BiLiO6Zr2 [R3]; PBEsol; hole mass (harmonic mean over directions) 2.916 m_e